Calculations on ordered Rb2Se0.5S0.5 (P4/mmm) with DFT-PBEsol yield an energy of mixing ΔE_mix (reference states: Rb2Se and Rb2S, both in space group Fm-3m) of 2.703 meV atom⁻¹.